Calculated properties

Task: estimate the DFT-HSE06 result for an O vacancy with added NH near the interface of amorphous Al2O3 on amorphous InGaZnO4 (0.4 Å into the amorphous Al2O3 from interface 2) (remark: one site in one model; includes a wider rearrangement of the stack; a lower state of another sort isn't counted; an unsure charge correction; a lower structure may be missing; the passivant doesn't stay bonded at the defect; not checked against measurements).
Answer: binding energy with respect to a gas-phase NH radical (positive when bound) for E_F at the valence band edge of amorphous InGaZnO4 9.22 eV and energy released on attaching a gas-phase NH radical with E_F midway between the VBM and CBM of amorphous InGaZnO4 4.23 eV

Q: What does DFT-HSE06 give for an O vacancy with added NH near the interface of SiO2 on the polar faces of 4H-SiC (model 3) (0.8 Å into the amorphous SiO2 from interface 1, the Si face, (0001), of 4H-SiC against SiO2) (remark: one site in one model; the carrier is trapped on other atoms nearby; the passivant doesn't stay bonded at the defect; its rebonding leaves an atom further out short of a bond; not checked against measurements)?
A: The energy released on binding a free NH radical (positive if bound), charge -1 throughout is 4.93 eV.

Task: estimate the HISS result for an O vacancy with added NH near the a-HfO2/a-In2O3 interface (5.4 Å from interface 1 on the amorphous HfO2 side) (remark: one site in one model; a nearby site is lower; a lower state of another sort isn't counted; a lower structure may be missing; the passivant doesn't stay bonded at the defect; includes a wider rearrangement of the stack; an unsure charge correction; its depth differs with its charge; not checked against measurements).
Answer: binding energy with respect to a gas-phase NH radical (positive when bound) for E_F at the valence band edge of amorphous In2O3 10.89 eV and energy released on attaching a gas-phase NH radical with E_F midway between the VBM and CBM of amorphous In2O3 4.97 eV

Q: What does HISS give for an O vacancy with added NH near the a-ZrO2/a-Al2O3 interface (0.1 Å from interface 1 on the amorphous Al2O3 side) (remark: one site in one model; includes a wider rearrangement of the stack; a lower structure may be missing; not checked against measurements)?
A: The energy released on binding a free NH radical (positive if bound), charge +2 throughout is 1.83 eV, the binding energy with respect to a gas-phase NH radical (positive when bound) for E_F at the valence band edge of amorphous ZrO2 is 1.83 eV and the energy released on attaching a gas-phase NH radical with E_F midway between the VBM and CBM of amorphous ZrO2 is 3.45 eV.

Task: estimate the DFT-r2SCAN result for an O vacancy with added NH near the interface of amorphous Al2O3 on β-Ga2O3(-201) (1.1 Å into the amorphous Al2O3 from interface 1) (remark: one site in one model; not checked against measurements).
Answer: energy released on binding a free NH radical (positive if bound), charge 0 throughout 7.34 eV and binding energy (positive if bound) relative to a free NH radical (Fermi level at the CBM of β-Ga2O3) 7.34 eV

Task: estimate the HISS result for an O vacancy with added NH near the interface of Al2O3 on Al0.25Ga0.75N(0001) (0.8 Å into amorphous Al2O3 from interface 1 (Ga face, (0001), of Al0.25Ga0.75N)) (remark: one site in one model; a nearby site is lower; a lower state of another sort isn't counted; a lower structure may be missing; not checked against measurements).
Answer: energy released on binding a free NH radical (positive if bound), charge +2 throughout 2.33 eV, ΔE_b (positive if bound) relative to a free NH radical for E_F = E_VBM(Al0.25Ga0.75N) 2.33 eV and E_bind (gas-phase NH radical reference, >0 = bound), E_F at midgap of Al0.25Ga0.75N 4.93 eV